HSE06 predicts that Ca15Bi32MgO64 in C2/m, monoclinic has a computed band gap with spin-orbit coupling of 2.82 eV.